Relaxed structures from a DFT study of Sn on Ge's site in Ge4SeS3 (P-1)

They can include metastable forms and reference structures, such as a clean host or a free molecule. Learned potentials proposed many of the starting structures, and made any amorphous part.

A periodic cell (Ge31S24Se8Sn), relaxed in r2SCAN+rVV10:
64
Lattice="2.3529 -11.3034 -0.0003 -11.5463 -0.0593 -0.0006 -3.515 2.8268 -10.6645" pbc="T T T"
Ge -1.077 -7.392 -9.453
Ge -6.861 -7.429 -9.436
Ge -10.294 -4.636 -9.399
Ge -8.028 -1.783 -9.42
Ge -2.255 -1.736 -9.425
Ge -11.476 1.024 -9.382
Ge -5.686 1.043 -9.366
Ge -4.516 -4.621 -9.342
S -9.235 -7.862 -9.1
S -3.459 -7.841 -9.098
S -12.67 -5.049 -9.111
S -6.916 -5.014 -9.088
S -10.406 -2.211 -9.093
S -4.63 -2.193 -9.086
S -13.87 0.628 -9.093
S -8.079 0.634 -9.08
Se -0.578 -7.781 -6.963
S -9.758 -5.031 -7.034
S -4.076 -5.024 -6.986
S -10.927 0.639 -7.022
S -5.153 0.64 -7.009
Se -6.365 -7.817 -6.946
Se -7.524 -2.16 -6.93
Se -1.762 -2.012 -6.929
Ge -9.62 -7.431 -6.727
Ge -3.87 -7.413 -6.726
Ge -7.378 -4.683 -6.714
Ge -10.798 -1.751 -6.723
Ge -5.011 -1.762 -6.719
Ge -8.558 0.976 -6.713
Ge -2.782 0.999 -6.709
Sn -1.53 -4.669 -6.501
Ge -9.923 -9.542 -3.974
Ge -4.153 -9.515 -3.969
Ge -7.691 -6.78 -3.96
Ge -5.336 -3.867 -3.972
Ge -8.871 -1.129 -3.959
Ge -3.103 -1.085 -3.957
Ge -1.92 -6.766 -3.926
Ge -11.076 -3.895 -3.946
S -7.551 -9.182 -3.664
S -1.778 -9.161 -3.654
Se -10.954 -6.416 -3.735
Se -5.178 -6.388 -3.737
S -8.71 -3.532 -3.656
S -2.96 -3.493 -3.663
Se -12.137 -0.76 -3.737
Se -6.361 -0.733 -3.735
S -4.626 -9.18 -1.598
S 1.149 -9.152 -1.603
S -8.072 -6.349 -1.589
S -2.3 -6.322 -1.572
S -5.791 -3.528 -1.598
S -0.023 -3.498 -1.587
S -9.26 -0.691 -1.59
S -3.484 -0.67 -1.584
Ge -7.018 -9.576 -1.305
Ge -1.239 -9.555 -1.293
Ge -8.18 -3.931 -1.296
Ge -2.41 -3.902 -1.297
Ge -10.444 -6.798 -1.232
Ge -4.684 -6.763 -1.242
Ge -11.633 -1.135 -1.242
Ge -5.858 -1.111 -1.244

A periodic cell (Ge31S24Se8Sn, charge -2), relaxed in r2SCAN+rVV10:
64
Lattice="2.3529 -11.3034 -0.0003 -11.5463 -0.0593 -0.0006 -3.515 2.8268 -10.6645" pbc="T T T"
Ge -12.59 -7.43 -9.506
Ge -6.827 -7.405 -9.487
Ge -10.281 -4.652 -9.418
Ge -4.506 -4.629 -9.371
Ge -8.02 -1.802 -9.421
Ge -2.244 -1.764 -9.422
Ge -11.465 1.052 -9.397
Ge -5.679 1.074 -9.372
S -9.207 -7.844 -9.118
S -3.432 -7.817 -9.108
S -12.664 -5.04 -9.144
S -6.915 -5.005 -9.106
S -10.399 -2.21 -9.107
S -4.623 -2.187 -9.098
S -13.858 0.624 -9.114
S -8.076 0.638 -9.094
Se -6.368 -7.802 -6.98
Se -0.567 -7.759 -6.996
S -9.772 -5.05 -7.026
S -4.114 -5.019 -6.996
S -10.927 0.634 -7.019
S -5.148 0.638 -7.004
Se -7.512 -2.18 -6.903
Se -1.751 -2.028 -6.899
Ge -9.584 -7.435 -6.702
Ge -3.841 -7.391 -6.701
Ge -7.349 -4.723 -6.68
Ge -10.792 -1.768 -6.718
Ge -5.002 -1.781 -6.715
Ge -8.563 0.994 -6.73
Ge -2.773 1.019 -6.735
Sn -1.512 -4.725 -6.449
Ge -9.921 -9.545 -3.987
Ge -4.142 -9.52 -3.981
Ge -7.707 -6.74 -4.021
Ge -1.933 -6.733 -3.957
Ge -11.098 -3.887 -3.98
Ge -5.358 -3.859 -4.033
Ge -8.881 -1.156 -3.984
Ge -3.11 -1.107 -3.987
Se -10.943 -6.411 -3.751
Se -5.165 -6.38 -3.784
S -7.557 -9.159 -3.726
S -1.773 -9.148 -3.702
S -8.695 -3.544 -3.654
S -2.946 -3.502 -3.664
Se -12.14 -0.774 -3.741
Se -6.365 -0.748 -3.739
S -4.625 -9.173 -1.609
S 1.163 -9.161 -1.607
S -8.07 -6.365 -1.597
S -2.322 -6.326 -1.56
S -5.802 -3.543 -1.607
S -0.044 -3.509 -1.581
S -9.276 -0.701 -1.601
S -3.498 -0.68 -1.598
Ge -7.021 -9.577 -1.342
Ge -1.234 -9.562 -1.317
Ge -8.193 -3.95 -1.277
Ge -2.445 -3.911 -1.274
Ge -10.436 -6.791 -1.206
Ge -4.707 -6.732 -1.245
Ge -5.878 -1.142 -1.239
Ge -0.109 -1.101 -1.232

A periodic cell (Ge31S24Se8Sn), relaxed in r2SCAN+rVV10 with forces of up to 0.10 eV/Å left:
64
Lattice="2.3529 -11.3034 -0.0003 -11.5463 -0.0593 -0.0006 -3.515 2.8268 -10.6645" pbc="T T T"
Sn -12.553 -7.505 -9.564
Ge -6.842 -7.438 -9.4
Ge -4.508 -4.616 -9.36
Ge -8.022 -1.775 -9.413
Ge -2.243 -1.749 -9.409
Ge -11.472 1.017 -9.357
Ge -5.737 1.036 -9.366
Ge -10.288 -4.599 -9.35
S -9.228 -7.867 -9.07
S -3.56 -7.869 -9.103
S -6.901 -5.018 -9.071
S -12.671 -4.928 -9.066
S -10.39 -2.19 -9.078
S -4.617 -2.196 -9.083
S -13.86 0.615 -9.052
S -8.112 0.629 -9.065
S -9.748 -5.027 -6.995
S -3.975 -5.017 -7.008
S -10.944 0.625 -6.998
S -5.166 0.646 -7.007
Se -6.362 -7.797 -6.904
Se -0.576 -7.769 -6.858
Se -7.515 -2.153 -6.928
Se -1.752 -2.109 -6.913
Ge -9.61 -7.433 -6.693
Ge -3.84 -7.425 -6.732
Ge -7.373 -4.677 -6.698
Ge -1.603 -4.636 -6.7
Ge -10.788 -1.777 -6.705
Ge -5.006 -1.753 -6.714
Ge -8.572 0.981 -6.689
Ge -2.795 1.01 -6.675
Ge -9.926 -9.544 -3.981
Ge -4.13 -9.519 -3.986
Ge -7.688 -6.77 -3.964
Ge -1.912 -6.76 -3.968
Ge -11.084 -3.899 -3.988
Ge -5.32 -3.867 -3.973
Ge -8.862 -1.133 -3.97
Ge -3.104 -1.105 -3.963
Se -12.134 -0.766 -3.766
S -7.553 -9.182 -3.682
S -1.761 -9.164 -3.66
Se -10.95 -6.418 -3.738
Se -5.18 -6.387 -3.733
S -8.714 -3.532 -3.667
S -2.948 -3.505 -3.666
Se -6.354 -0.738 -3.74
S -4.602 -9.183 -1.613
S 1.139 -9.128 -1.605
S -8.08 -6.342 -1.59
S -2.3 -6.324 -1.589
S -5.791 -3.528 -1.601
S -0.013 -3.521 -1.614
S -9.26 -0.696 -1.598
S -3.478 -0.669 -1.587
Ge -6.988 -9.573 -1.343
Ge -1.253 -9.551 -1.3
Ge -8.182 -3.923 -1.307
Ge -2.411 -3.908 -1.309
Ge -11.634 -1.173 -1.298
Ge -10.457 -6.762 -1.247
Ge -4.672 -6.764 -1.245
Ge -5.853 -1.112 -1.248

A periodic cell (Ge31S24Se8Sn, charge +2), relaxed in r2SCAN+rVV10:
64
Lattice="2.3529 -11.3034 -0.0003 -11.5463 -0.0593 -0.0006 -3.515 2.8268 -10.6645" pbc="T T T"
Sn -12.559 -7.495 -9.658
Ge -6.828 -7.442 -9.445
Ge -10.279 -4.617 -9.385
Ge -4.509 -4.633 -9.387
Ge -13.759 -1.828 -9.429
Ge -7.967 -1.822 -9.411
Ge -5.662 0.998 -9.36
Ge -11.409 0.991 -9.341
S -3.485 -7.924 -9.077
S -12.651 -4.964 -9.087
S -6.889 -5.05 -9.058
S -10.35 -2.217 -9.091
S -4.593 -2.213 -9.081
S -9.162 -7.908 -9.02
S -13.779 0.594 -9.005
S -8.015 0.586 -9.042
Se -6.294 -7.845 -6.97
Se -0.516 -7.811 -6.982
S -9.745 -5.067 -7.027
S -3.96 -5.056 -7.031
S -10.875 0.572 -7.011
S -5.108 0.584 -7.026
Se -7.485 -2.187 -6.923
Se -1.723 -2.131 -6.937
Ge -9.584 -7.444 -6.662
Ge -3.797 -7.439 -6.696
Ge -7.377 -4.708 -6.682
Ge -1.6 -4.654 -6.694
Ge -10.753 -1.836 -6.721
Ge -4.965 -1.82 -6.717
Ge -8.51 0.951 -6.685
Ge -2.755 0.989 -6.659
Ge -9.967 -9.515 -3.979
Ge -4.193 -9.505 -4
Ge -11.091 -3.862 -3.985
Ge -5.329 -3.835 -3.968
Ge -8.847 -1.142 -4.049
Ge -3.117 -1.08 -3.991
Ge -7.754 -6.713 -3.932
Ge -1.994 -6.687 -3.935
Se -11.017 -6.384 -3.73
Se -5.239 -6.363 -3.729
S -8.715 -3.52 -3.666
S -2.954 -3.465 -3.662
Se -12.162 -0.719 -3.693
Se -6.371 -0.707 -3.704
S -7.615 -9.12 -3.596
S -1.846 -9.093 -3.625
S -9.269 -0.69 -1.653
S -4.704 -9.152 -1.622
S 1.048 -9.089 -1.629
S -8.144 -6.318 -1.582
S -2.37 -6.283 -1.569
S -5.798 -3.502 -1.592
S -0.024 -3.461 -1.583
S -3.516 -0.627 -1.62
Ge -7.02 -9.619 -1.321
Ge -1.304 -9.537 -1.29
Ge -8.2 -3.888 -1.29
Ge -2.445 -3.854 -1.293
Ge -11.6 -1.144 -1.266
Ge -4.751 -6.722 -1.245
Ge 1.02 -6.666 -1.249
Ge -5.857 -1.101 -1.215

A periodic cell (Ge31S24Se8Sn, charge -2), relaxed in r2SCAN+rVV10:
64
Lattice="2.3529 -11.3034 -0.0003 -11.5463 -0.0593 -0.0006 -3.515 2.8268 -10.6645" pbc="T T T"
Sn -12.476 -7.562 -9.593
Ge -6.767 -7.481 -9.424
Ge -13.764 -1.797 -9.408
Ge -8.002 -1.762 -9.42
Ge -11.427 1.042 -9.379
Ge -5.69 1.061 -9.383
Ge -4.467 -4.663 -9.335
Ge -10.249 -4.64 -9.33
S -9.181 -7.859 -9.079
S -3.513 -7.859 -9.099
S -12.636 -4.955 -9.076
S -6.865 -5.043 -9.076
S -10.37 -2.201 -9.089
S -4.594 -2.21 -9.094
S -13.832 0.623 -9.053
S -8.083 0.637 -9.069
S -3.942 -5.075 -6.957
S -10.95 0.618 -7.016
S -5.176 0.628 -7.018
Se -6.355 -7.809 -6.898
Se -0.579 -7.783 -6.852
S -9.721 -5.089 -6.947
Se -7.505 -2.17 -6.928
Se -1.742 -2.128 -6.906
Ge -3.78 -7.497 -6.68
Ge -7.352 -4.716 -6.696
Ge -1.572 -4.679 -6.704
Ge -10.782 -1.781 -6.719
Ge -5 -1.769 -6.731
Ge -8.555 0.973 -6.668
Ge -2.779 0.999 -6.652
Ge -9.559 -7.51 -6.646
Ge -9.947 -9.497 -4.016
Ge -4.152 -9.475 -4.014
Ge -7.729 -6.729 -4.023
Ge -1.942 -6.727 -4.023
Ge -11.085 -3.906 -3.983
Ge -5.317 -3.876 -3.963
Ge -8.863 -1.12 -3.963
Ge -3.105 -1.096 -3.956
Se -12.141 -0.747 -3.806
Se -6.361 -0.719 -3.777
S -7.558 -9.137 -3.739
S -1.768 -9.129 -3.697
Se -10.941 -6.419 -3.72
Se -5.174 -6.39 -3.722
S -8.707 -3.525 -3.661
S -2.938 -3.501 -3.654
S -4.622 -9.183 -1.608
S 1.14 -9.135 -1.601
S -8.107 -6.36 -1.584
S -2.326 -6.346 -1.585
S -5.802 -3.533 -1.587
S -0.02 -3.514 -1.604
S -9.276 -0.682 -1.602
S -3.489 -0.661 -1.584
Ge -7.024 -9.523 -1.366
Ge -1.265 -9.514 -1.31
Ge -8.203 -3.959 -1.292
Ge -2.423 -3.945 -1.29
Ge -11.655 -1.147 -1.314
Ge -5.867 -1.101 -1.264
Ge -4.712 -6.766 -1.213
Ge 1.056 -6.709 -1.207

A periodic cell (Ge31S24Se8Sn, charge +1, atomic moments summing to 0.7 μB), relaxed in r2SCAN+rVV10:
64
Lattice="2.3529 -11.3034 -0.0003 -11.5463 -0.0593 -0.0006 -3.515 2.8268 -10.6645" pbc="T T T"
Sn -12.552 -7.5 -9.591
Ge -6.832 -7.442 -9.418
Ge -10.278 -4.609 -9.365
Ge -4.499 -4.628 -9.37
Ge -7.999 -1.792 -9.415
Ge -2.231 -1.755 -9.418
Ge -5.711 1.018 -9.362
Ge -11.457 1.008 -9.349
S -3.527 -7.897 -9.092
S -6.885 -5.036 -9.064
S -12.657 -4.942 -9.075
S -10.37 -2.206 -9.082
S -4.602 -2.211 -9.078
S -9.197 -7.888 -9.047
S -13.83 0.605 -9.015
S -8.072 0.609 -9.044
S -9.737 -5.046 -7.008
S -3.958 -5.039 -7.018
S -10.913 0.602 -7.003
S -5.141 0.616 -7.012
Se -6.324 -7.827 -6.934
Se -0.541 -7.796 -6.899
Se -7.494 -2.176 -6.933
Se -1.729 -2.126 -6.93
Ge -9.588 -7.438 -6.677
Ge -3.811 -7.436 -6.712
Ge -7.365 -4.693 -6.69
Ge -1.591 -4.647 -6.694
Ge -10.772 -1.8 -6.709
Ge -4.988 -1.783 -6.713
Ge -8.548 0.963 -6.671
Ge -2.782 0.995 -6.648
Ge -9.949 -9.522 -3.991
Ge -4.157 -9.51 -4.006
Ge -7.713 -6.742 -3.955
Ge -1.941 -6.731 -3.961
Ge -11.09 -3.883 -3.999
Ge -5.327 -3.853 -3.981
Ge -8.868 -1.136 -4.004
Ge -3.126 -1.092 -3.974
S -7.581 -9.151 -3.653
Se -10.979 -6.398 -3.732
Se -5.204 -6.371 -3.729
S -8.724 -3.524 -3.666
S -2.96 -3.484 -3.664
Se -12.163 -0.736 -3.739
Se -6.376 -0.717 -3.717
S -1.796 -9.135 -3.648
S -4.641 -9.168 -1.627
S 1.098 -9.109 -1.623
S -8.104 -6.326 -1.59
S -2.324 -6.305 -1.583
S -5.803 -3.511 -1.605
S -0.028 -3.494 -1.609
S -9.273 -0.688 -1.623
S -3.507 -0.646 -1.601
Ge -6.999 -9.583 -1.339
Ge -1.275 -9.542 -1.296
Ge -8.194 -3.907 -1.299
Ge -2.428 -3.888 -1.301
Ge -11.631 -1.162 -1.293
Ge -10.479 -6.747 -1.246
Ge -4.698 -6.75 -1.244
Ge -5.866 -1.107 -1.231

A periodic cell (Ge31S24Se8Sn), relaxed in r2SCAN+rVV10:
64
Lattice="2.3529 -11.3034 -0.0003 -11.5463 -0.0593 -0.0006 -3.515 2.8268 -10.6645" pbc="T T T"
Ge -6.877 -7.43 -9.4
Ge -1.064 -7.395 -9.431
Ge -10.297 -4.635 -9.365
Ge -8.032 -1.779 -9.422
Ge -2.257 -1.737 -9.422
Ge -11.475 1.014 -9.365
Ge -5.692 1.021 -9.365
Ge -4.515 -4.581 -9.323
S -9.241 -7.868 -9.072
S -3.439 -7.855 -9.082
S -12.685 -5.035 -9.071
S -6.906 -5.006 -9.067
S -10.408 -2.216 -9.083
S -4.638 -2.171 -9.075
S -13.865 0.617 -9.069
S -8.086 0.638 -9.07
S -9.761 -5.03 -7.006
S -3.982 -5.001 -6.983
S -10.937 0.619 -7.007
S -5.168 0.652 -7.002
Se -6.347 -7.8 -6.927
Se -0.584 -7.764 -6.941
Se -7.533 -2.149 -6.932
Se -1.756 -2.113 -6.93
Ge -9.624 -7.432 -6.699
Ge -3.836 -7.406 -6.708
Ge -7.393 -4.668 -6.695
Ge -1.601 -4.635 -6.695
Ge -10.791 -1.781 -6.71
Ge -5.023 -1.746 -6.7
Ge -8.564 0.975 -6.697
Ge -2.796 1.017 -6.691
Ge -9.91 -9.533 -3.96
Ge -4.177 -9.517 -4
Ge -7.687 -6.781 -3.976
Ge -1.93 -6.735 -4
Ge -11.103 -3.893 -3.97
Ge -5.318 -3.872 -3.984
Ge -8.874 -1.124 -3.957
Ge -3.098 -1.115 -3.957
S -1.814 -9.135 -3.756
S -7.53 -9.187 -3.691
Se -10.96 -6.416 -3.748
Se -5.175 -6.395 -3.749
S -8.731 -3.526 -3.669
S -2.944 -3.519 -3.681
Se -12.134 -0.757 -3.735
Se -6.365 -0.738 -3.749
S -4.623 -9.179 -1.612
S 1.259 -9.122 -1.581
S -8.061 -6.334 -1.602
S -2.307 -6.32 -1.614
S -5.803 -3.553 -1.61
S -0.03 -3.492 -1.598
S -3.488 -0.771 -1.587
S -9.266 -0.685 -1.586
Ge -7.023 -9.567 -1.327
Ge -10.42 -6.783 -1.259
Ge -4.676 -6.764 -1.256
Ge -8.19 -3.924 -1.317
Ge -2.42 -3.898 -1.315
Ge -5.854 -1.148 -1.26
Sn -1.311 -9.49 -1.181
Ge -11.637 -1.135 -1.249

A periodic cell (Ge31S24Se8Sn, charge +2), relaxed in r2SCAN+rVV10 with forces of up to 0.14 eV/Å left:
64
Lattice="2.3529 -11.3034 -0.0003 -11.5463 -0.0593 -0.0006 -3.515 2.8268 -10.6645" pbc="T T T"
Ge -2.327 -1.694 -9.593
Ge -8.07 -1.736 -9.463
Ge -6.937 -7.393 -9.369
Ge -11.459 1.045 -9.363
Ge -12.552 -7.505 -9.347
Ge -10.271 -4.643 -9.31
Ge -5.709 1.034 -9.332
Ge -4.56 -4.537 -9.243
S -3.422 -7.846 -9.063
S -10.424 -2.206 -9.083
S -4.682 -2.133 -9.146
S -13.881 0.624 -9.112
S -8.097 0.695 -9.091
S -9.287 -7.84 -9.028
S -12.663 -5.096 -9.011
S -6.934 -4.962 -9.01
S -4.01 -4.971 -6.956
Se -1.723 -2.191 -6.967
Se -7.571 -2.095 -6.967
S -10.956 0.622 -7.009
S -5.176 0.664 -7.002
Se -6.399 -7.748 -6.913
S -9.787 -5.032 -6.945
Se -0.596 -7.847 -6.83
Ge -5.084 -1.723 -6.757
Ge -2.783 0.947 -6.758
Ge -3.903 -7.383 -6.665
Ge -1.608 -4.698 -6.69
Ge -10.743 -1.774 -6.714
Ge -8.592 1.019 -6.711
Ge -9.627 -7.444 -6.635
Ge -7.427 -4.618 -6.637
Ge -2.787 -1.446 -4.608
Ge -7.732 -6.749 -3.978
Ge -5.234 -3.894 -4
Ge -9.018 -1.064 -4.032
Ge -3.891 -9.554 -3.895
Ge -9.928 -9.525 -3.896
Ge -2.062 -6.306 -3.943
Ge -11.056 -3.863 -3.944
Se -6.53 -0.719 -3.841
S -7.522 -9.148 -3.68
Se -11.071 -6.379 -3.741
Se -5.231 -6.396 -3.723
S -2.767 -3.816 -3.689
S -8.706 -3.462 -3.707
Se -12.094 -0.766 -3.749
S -1.563 -10.088 -3.344
S -3.682 -0.446 -2.058
S -5.754 -3.451 -1.655
S -4.565 -9.181 -1.6
S -8.106 -6.266 -1.619
S -9.324 -0.658 -1.624
S 1.367 -9.051 -1.498
S -2.33 -6.364 -1.533
S 0.063 -3.518 -1.519
Ge -8.161 -3.858 -1.366
Ge -6.026 -1.046 -1.381
Ge -7.008 -9.541 -1.333
Ge -10.435 -6.713 -1.255
Ge -4.723 -6.771 -1.216
Ge -2.325 -3.945 -1.193
Ge -0.113 -1.078 -1.215
Sn -1.098 -9.404 -0.698

A periodic cell (Ge71S54Se18Sn), relaxed in r2SCAN+rVV10:
144
Lattice="6.8548 8.5378 -10.6638 6.9353 8.5062 10.6651 10.3842 -8.4173 -10.6642" pbc="T T T"
Ge 14.56 1.171 -17.386
Ge 14.246 -0.916 -14.663
Ge 16.491 1.865 -14.656
Ge 13.088 4.734 -14.637
Ge 18.856 4.767 -14.633
S 16.604 -0.53 -14.402
Se 13.234 2.204 -14.416
S 15.458 5.098 -14.336
S 21.227 5.136 -14.334
S 11.483 -3.418 -12.254
S 13.761 -0.591 -12.28
S 10.315 2.229 -12.261
S 16.08 2.267 -12.274
S 12.598 5.054 -12.266
S 18.366 5.09 -12.264
Ge 11.373 -0.996 -11.975
Ge 10.212 4.65 -11.976
Ge 15.978 4.688 -11.976
Ge 13.705 1.826 -11.926
Ge 12.538 7.469 -11.914
Ge 18.305 7.505 -11.912
Ge 10.487 -7.338 -9.435
Ge 12.813 -4.519 -9.368
Ge 9.313 -1.686 -9.425
Ge 15.066 -1.658 -9.395
Ge 11.643 1.135 -9.366
Ge 8.14 3.967 -9.426
Ge 13.909 3.995 -9.426
Ge 19.683 4.029 -9.427
Ge 10.462 6.784 -9.367
Ge 16.232 6.817 -9.369
Ge 22.007 6.847 -9.373
Ge 17.414 1.185 -9.33
S 10.427 -4.922 -9.081
S 12.7 -2.093 -9.073
S 9.255 0.731 -9.078
S 15.026 0.762 -9.064
S 11.535 3.557 -9.083
S 17.303 3.599 -9.075
S 8.074 6.382 -9.075
S 13.845 6.411 -9.078
S 19.619 6.443 -9.079
S 10.355 9.207 -9.083
S 16.127 9.239 -9.083
S 21.903 9.268 -9.086
S 7.567 -4.964 -7.009
S 6.396 0.688 -7.01
S 12.159 0.721 -7.004
S 5.209 6.341 -7.016
S 10.983 6.371 -7.007
S 16.753 6.411 -7.006
Se 9.785 -2.073 -6.932
Se 8.617 3.58 -6.934
Se 14.386 3.61 -6.933
Se 7.441 9.232 -6.946
Se 13.214 9.258 -6.936
Se 18.987 9.289 -6.939
Ge 9.938 -4.603 -6.71
Ge 6.529 -1.714 -6.716
Ge 12.289 -1.683 -6.706
Ge 8.767 1.053 -6.708
Ge 14.528 1.085 -6.696
Ge 5.351 3.94 -6.72
Ge 11.125 3.969 -6.716
Ge 16.891 4.013 -6.707
Ge 7.579 6.704 -6.703
Ge 13.354 6.731 -6.707
Ge 19.128 6.762 -6.708
Ge 9.946 9.616 -6.714
Ge 15.72 9.651 -6.716
Ge 8.463 -1.037 -3.96
Ge 14.23 -0.998 -3.954
Ge 5.061 1.833 -3.982
Ge 10.824 1.886 -3.963
Ge 16.595 1.918 -3.965
Ge 13.053 4.649 -3.956
Ge 18.833 4.676 -3.954
Ge 15.421 7.566 -3.969
Ge 11.898 10.3 -3.968
Ge 17.659 10.324 -3.965
Ge 14.248 13.219 -3.966
Ge 7.28 4.594 -3.942
Ge 9.67 7.543 -3.949
Se 5.198 -0.691 -3.744
Se 10.969 -0.641 -3.738
S 7.433 2.183 -3.682
S 13.195 2.246 -3.666
S 18.966 2.272 -3.669
Se 4.02 4.968 -3.743
Se 9.789 5.009 -3.735
Se 15.561 5.039 -3.737
S 12.051 7.896 -3.684
S 17.793 7.922 -3.671
Se 8.624 10.659 -3.746
Se 14.403 10.694 -3.744
S 16.62 13.576 -3.669
S 2.277 -0.662 -1.593
S 8.057 -0.636 -1.594
S 13.824 -0.588 -1.589
S 4.552 2.138 -1.612
S 10.329 2.205 -1.597
S 16.104 2.234 -1.597
S 6.867 4.91 -1.575
S 12.647 5.066 -1.591
S 9.268 7.887 -1.582
S 14.938 7.883 -1.601
S 11.499 10.733 -1.601
S 13.759 13.539 -1.599
Ge 2.168 1.756 -1.313
Ge 7.939 1.789 -1.312
Ge 13.715 1.835 -1.306
Ge 4.498 4.538 -1.255
Ge 10.272 4.624 -1.25
Ge 12.543 7.491 -1.314
Ge 9.141 10.284 -1.256
Ge 14.877 10.298 -1.252
Ge 11.372 13.147 -1.312
Ge 16.044 4.65 -1.248
Ge 13.694 15.953 -1.246
Sn 6.706 7.5 -1.147
Ge 5.874 1.109 1.24
Ge 11.647 1.14 1.235
Ge 10.49 6.794 1.235
Ge 8.208 3.915 1.295
Ge 13.978 3.96 1.297
Ge 12.807 9.613 1.297
S 5.817 3.525 1.593
S 11.591 3.555 1.59
S 8.11 6.346 1.579
S 13.874 6.382 1.582
S 10.418 9.21 1.594
S 12.7 12.034 1.579
S 2.953 3.483 3.657
S 8.726 3.518 3.657
Se 5.175 6.368 3.744
Se 10.953 6.405 3.729
S 7.556 9.169 3.677
Se 9.778 12.054 3.728
Ge 7.685 6.764 3.95
Ge 5.324 3.835 3.962
Ge 11.098 3.878 3.958
Ge 9.934 9.531 3.963
Ge 9.624 7.439 6.706
Se 6.355 7.809 6.929

A periodic cell (Ge31S24Se8Sn), relaxed in HSE06:
64
Lattice="2.3529 -11.3034 -0.0003 -11.5463 -0.0593 -0.0006 -3.515 2.8268 -10.6645" pbc="T T T"
Ge -6.889 -7.425 -9.388
Ge -1.08 -7.385 -9.426
Ge -10.305 -4.629 -9.364
Ge -8.043 -1.772 -9.416
Ge -2.269 -1.729 -9.414
Ge -11.487 1.02 -9.363
Ge -5.705 1.031 -9.364
Ge -4.524 -4.58 -9.326
S -9.246 -7.866 -9.061
S -3.449 -7.848 -9.076
S -12.69 -5.028 -9.069
S -6.911 -5.005 -9.062
S -10.411 -2.214 -9.072
S -4.641 -2.173 -9.063
S -13.872 0.623 -9.063
S -8.093 0.642 -9.066
S -9.767 -5.032 -7.017
S -3.987 -5.004 -6.998
S -10.943 0.618 -7.019
S -5.174 0.649 -7.017
Se -6.356 -7.798 -6.924
Se -0.593 -7.76 -6.943
Se -7.542 -2.144 -6.931
Se -1.767 -2.111 -6.931
Ge -9.634 -7.427 -6.699
Ge -3.846 -7.404 -6.711
Ge -7.403 -4.667 -6.701
Ge -1.612 -4.634 -6.702
Ge -10.803 -1.778 -6.711
Ge -5.034 -1.743 -6.699
Ge -8.575 0.975 -6.703
Ge -2.807 1.018 -6.694
Ge -4.161 -9.517 -3.998
Ge -7.672 -6.784 -3.975
Ge -1.918 -6.738 -4
Ge -11.093 -3.894 -3.966
Ge -5.305 -3.875 -3.98
Ge -8.868 -1.128 -3.96
Ge -3.093 -1.118 -3.951
Ge -9.895 -9.536 -3.95
Se -5.164 -6.398 -3.751
S -7.52 -9.182 -3.681
S -1.803 -9.131 -3.739
Se -10.945 -6.418 -3.745
S -8.726 -3.525 -3.658
S -2.939 -3.517 -3.671
Se -12.13 -0.762 -3.738
Se -6.357 -0.743 -3.744
S -4.616 -9.186 -1.62
S 1.272 -9.117 -1.583
S -8.055 -6.336 -1.613
S -2.305 -6.323 -1.625
S -5.799 -3.558 -1.617
S -0.026 -3.495 -1.604
S -3.49 -0.78 -1.59
S -9.26 -0.687 -1.599
Ge -7.013 -9.572 -1.328
Ge -10.404 -6.784 -1.261
Ge -4.668 -6.771 -1.267
Ge -8.18 -3.932 -1.32
Ge -2.412 -3.904 -1.319
Ge -5.848 -1.16 -1.265
Ge -11.626 -1.138 -1.26
Sn -1.298 -9.496 -1.167

A periodic cell (Ge31S24Se8Sn, charge +2), relaxed in HSE06:
64
Lattice="2.3529 -11.3034 -0.0003 -11.5463 -0.0593 -0.0006 -3.515 2.8268 -10.6645" pbc="T T T"
Ge -2.338 -1.68 -9.569
Ge -8.087 -1.731 -9.452
Ge -6.953 -7.393 -9.356
Ge -11.472 1.046 -9.357
Ge -12.563 -7.487 -9.35
Ge -10.28 -4.637 -9.31
Ge -5.733 1.034 -9.335
Ge -4.575 -4.519 -9.224
S -3.431 -7.841 -9.059
S -10.436 -2.204 -9.069
S -4.688 -2.126 -9.134
S -13.891 0.631 -9.107
S -8.115 0.697 -9.086
S -9.296 -7.841 -9.021
S -12.672 -5.08 -9.008
S -6.94 -4.962 -9.014
S -9.789 -5.031 -6.958
S -4.009 -4.968 -6.953
Se -1.723 -2.188 -6.965
Se -7.582 -2.096 -6.964
S -10.964 0.623 -7.014
S -5.188 0.673 -7.016
Se -6.415 -7.748 -6.903
Se -0.61 -7.841 -6.842
Ge -5.098 -1.707 -6.759
Ge -2.806 0.954 -6.769
Ge -3.915 -7.376 -6.669
Ge -1.613 -4.707 -6.694
Ge -10.738 -1.765 -6.706
Ge -8.605 1.016 -6.714
Ge -9.641 -7.437 -6.64
Ge -7.434 -4.622 -6.648
Ge -2.776 -1.442 -4.615
Ge -7.719 -6.761 -3.972
Ge -5.219 -3.902 -3.987
Ge -8.996 -1.073 -4.023
Ge -3.881 -9.579 -3.879
Ge -9.924 -9.522 -3.883
Ge -2.05 -6.297 -3.932
Ge -11.049 -3.85 -3.937
Se -12.074 -0.766 -3.762
Se -6.516 -0.733 -3.828
S -7.527 -9.154 -3.668
Se -11.063 -6.364 -3.745
Se -5.217 -6.402 -3.728
S -2.752 -3.817 -3.7
S -8.703 -3.465 -3.693
S -1.555 -10.103 -3.357
S -3.694 -0.442 -2.068
S -5.745 -3.461 -1.655
S -4.568 -9.195 -1.601
S -8.086 -6.27 -1.622
S -9.307 -0.662 -1.633
S 1.373 -9.054 -1.489
S -2.314 -6.371 -1.534
S 0.063 -3.506 -1.529
Ge -8.148 -3.867 -1.365
Ge -6.011 -1.059 -1.379
Ge -7.004 -9.549 -1.33
Ge -10.412 -6.718 -1.269
Ge -4.703 -6.787 -1.234
Ge -2.314 -3.959 -1.226
Ge -11.639 -1.131 -1.235
Sn -1.093 -9.412 -0.713
